Simulation summary

Within SevenNet-0 (machine-learned potential), orthorhombic V6Pd2CuAu (space group No. 38) (-3% uniaxial strain along [001]) is found to have a V/N of 13.8 Å3/atom.
Within DFT-LDA, monoclinic Sc2S3 (space group No. 12) is found to have a V/N of 20.1 Å3/atom.